Computed values

[r2SCAN+rVV10 shifted to the HSE06 gap] tetragonal BaAtF (space group P4/nmm): photon energy at which the direct absorption coefficient reaches 1 μm⁻¹ = 4.81 eV, calculated absorption onset energy minus bandgap = 0.23 eV, photon energy at which the direct absorption coefficient reaches 10 μm⁻¹ = 5.38 eV, direct absorption coefficient at 589 nm = 0.00 per μm, ideal solar conversion efficiency of a 0.5 micron thick PV cell without phonon-assisted absorption = 0.0 %
[r2SCAN+rVV10 shifted to the HSE06 gap] C19H16ClNO2 (space group P-1): photon energy at which the direct absorption coefficient reaches 1 μm⁻¹ = 3.78 eV, calculated absorption onset energy minus bandgap = 0.04 eV, photon energy at which the direct absorption coefficient reaches 10 μm⁻¹ = 3.86 eV, direct absorption coefficient at 589 nm = 0.00 per μm, ideal solar conversion efficiency of a 0.5 micron thick PV cell without phonon-assisted absorption = 0.3 %
[r2SCAN+U+rVV10 shifted to the HSE06 gap] monoclinic KLiCoCl4 (space group P21/m): photon energy at which the direct absorption coefficient reaches 1 μm⁻¹ = 4.74 eV, calculated absorption onset energy minus bandgap = 0.16 eV, photon energy at which the direct absorption coefficient reaches 10 μm⁻¹ = 5.69 eV, direct absorption coefficient at 589 nm = 0.00 per μm, ideal solar conversion efficiency of a 0.5 micron thick PV cell without phonon-assisted absorption = 0.0 %
[r2SCAN+rVV10 shifted to the HSE06 gap] monoclinic C16H16S2 (space group P21/c): photon energy at which the direct absorption coefficient reaches 1 μm⁻¹ = 3.35 eV, calculated absorption onset energy minus bandgap = 0.04 eV, photon energy at which the direct absorption coefficient reaches 10 μm⁻¹ = 3.55 eV, direct absorption coefficient at 589 nm = 0.00 per μm, ideal solar conversion efficiency of a 0.5 micron thick PV cell without phonon-assisted absorption = 1.9 %